Simulation summary

Formula & Symmetry & System & observed & Method & Remark & Directionally averaged hole effective mass (harmonic mean) [m₀] \\
\hline
Cu₂TiSe₂Te & Imm2 & (001) biaxial strain, ε = +3% & - & SCAN+rVV10 & - & 0.581 \\
brookite (titanium dioxide) & - & - & TiO2 (anatase, I41/amd): hole mass 0.8 m_e (298 K) & GFN1-xTB (tight binding) & - & 3.035 \\
CaPdO₃ & P6₃/mmc & under an applied pressure of 4 GPa & - & r2SCAN-L & - & 2.116 \\
La₃Ta₂N₅O₂ & I4/mmm & - & - & r2SCAN & - & 1.042 \\
Ca₃PbSe₄ & Imma & - & - & WC & - & 0.197 \\
Ag3PO4 & I-42m & - & - & r2SCAN & - & 1.463 \\
C₈H₈I₄ & P2₁/c & cell parameters taken from C₈H₈Br₄ & - & PBEsol+D3 & - & 1.086 \\
C₆H₁₄N₄O₆ & P2₁/c & (100) plane strained biaxially by +4.5%, remaining dimensions unchanged & - & rVV10 & doubtful & 7.501 \\
α-aluminum hydride & - & under an applied pressure of 5 GPa & - & PBEsol & - & 0.896 \\
GeAsSe & Pnna & (001) biaxial strain, ε = +1.5% & - & r2SCAN+D3(BJ) & doubtful & 0.670 \\
C₄Cl₃CoO₄Si & R3 & under an applied pressure of 3 GPa & - & rVV10 & doubtful & 6.689 \\
Ga₂Al₄P₃As₃ & Cm & - & - & r2SCAN & - & 0.265 \\